{"formula": "GaIn2LuO6", "sg": "R3", "case": "Cl_{O} (site 1 of 2), 1 in 24", "xc": "r2SCAN", "calculated widest gap near the Fermi level [eV]": 2.259, "calculated gap between filled and empty levels [eV]": 0.000}